monoclinic TlCuOsO$_{5}$ [C2/c] by r2SCAN+U → ρλ along the worst axis 182 ×10⁻¹⁶ Ω m²